## monoclinic ZrO2, oxygen–zirconium divacancy, charge -3, spin 1/2, on the O site with 3 Zr at a mean 2.09 Å, about C1 symmetry, nucleus: Zr with 6 O at 2.04 to 2.26 Å, with the most spin
DFT-HSE06 results
remark: hardly checked against measurements for such a metal; much of the isotropic part may be the PAW potential's error; the isotropic part is numerically unsure by about 3 MHz; the orbital term is left out, and may be large; the isotropic part lacks core polarization
isotropic ⁹¹Zr hyperfine coupling a: -99.2 MHz

## ordered Hf0.5Zr0.5O2 in Pc, no. 7, Al on the Zr site, polar orthorhombic phase, Hf and Zr in alternate (001) planes, charge 0, spin 1/2, about C1 symmetry, nucleus: Zr with 7 O at 2.00 to 2.47 Å, 2.47 Å from the atom with the most spin
r2SCAN on HSE06 geometries results
remark: a lower, rearranged state exists; the isotropic part is numerically unsure by about 3 MHz; the isotropic part lacks core polarization; in a test radical the isotropic part was over 25% off the all-electron value
isotropic ⁹¹Zr hyperfine coupling a: 5.55 MHz